Simulation summary

crystal; symmetry; case; observed; functional; remark; maximum zone-center phonon frequency (no LO-TO splitting) [1/cm]
Mo5Nb; Cmmm; -; -; DFT-HSE06; without LO-TO splitting; 282
VRuHfSi2; I-4m2; -; -; DFT-PBEsol; without LO-TO splitting; 520
Zr4PdPt; P4/mmm; -; -; DFT-r2SCAN; without LO-TO splitting; 230
LiTiB; Cmcm; -; -; DFT-HSE06; without LO-TO splitting; 916
stannite Cu2ZnGeS4; I-42m; +2.4% uniaxial strain along [001], other dimensions held; -; DFT-r2SCAN; without LO-TO splitting; 361
yttrium sesquiselenide; C2/m; ε_biax = +1.5% in the (001) plane; -; DFT-PBEsol; without LO-TO splitting; 217
rock-salt ZrC; Fm-3m; +2% uniaxial strain along [111]; unstrained ZrC (Fm-3m): zone-centre TO phonon 13 THz, or 434 cm⁻¹ (zone-centre optical mode, TO and LO not distinguished); rev-vdW-DF2; without LO-TO splitting; 431
aluminum orthovanadate; Cmcm; -; -; DFT-r2SCAN; without LO-TO splitting; 990
GaNiRhSc; F-43m; -; -; PET-OMat-S (machine-learned potential); without LO-TO splitting; 255
rock-salt TaC; Fm-3m; -; -; DFT (LDA); without LO-TO splitting; 568
Rh2BaP2; I4/mmm; -; -; DFT-r2SCAN; without LO-TO splitting; 379
Sr4GeS5; I4; at 1 gigapascals; -; HSE12s; without LO-TO splitting; 282
Ge5Si7; P3m1; -; -; PET-OMAD-S (machine-learned potential); without LO-TO splitting; 479
AuCa2; Cmce; +0.5% uniaxial deformation along [100]; -; HISS; without LO-TO splitting; 175
Al2GaB6; R-3m; -; -; DFT-r2SCAN; without LO-TO splitting; 958
Cu2HfP2; P-3m1; -; -; PET-MAD-S 1.6 (machine-learned potential); without LO-TO splitting; 367